DFT results

According to HISS + transition-state theory with a kT/h prefactor, a silicon dangling bond with two O back-bonds and one Si back-bond near the SiO2/Si(110) interface (1.4 Å into the amorphous SiO2 from interface 1, total charge 0, reaction: Si-H + H2O → Si-OH + H2) (remark: one path at one site in one model; the products have a lower arrangement; not checked against measurements) has a common logarithm of the zero-point-corrected back-reaction rate in s⁻¹ at 125 °C of -12.0 and a common logarithm of the zero-point-corrected back-reaction rate in s⁻¹ at 400 °C of -1.6.